Computed values

SnBi2Sb2Te7 (space group P-3m1), at 0.5 GPa / PET-OMat-S+D3(BJ) (machine-learned potential) / minimum optical phonon frequency ω_min at the Γ point (imaginary modes negative): 20.41 1/cm
CdCoC2S6 (space group R-3, rhombohedral) / PET-OMat-S (machine-learned potential) / minimum optical phonon frequency ω_min at the Γ point (imaginary modes negative): 42.33 1/cm